Simulation summary

[r2SCAN meta-GGA] Y6C2NTe3, slab cut parallel to the (010) plane, ~11 Å thick ({11-20} of the parent hexagonal lattice), outermost Te replaced by S: workfunction = 2.94 eV
[mBEEF] MgTiZn2 (space group Fm-3m), (110) surface, 11.1 Å film: workfunction = 4.48 eV
[r2SCAN meta-GGA] Ti4AlSb, (110) film, about 10 Å thick (on the ordered crystal's own axes), with Ta for the outermost Ti: workfunction = 3.57 eV
[DFT-LDA] Sc5GeS5 (space group C2/m), (100) surface, 11.0 Å film: workfunction = 3.93 eV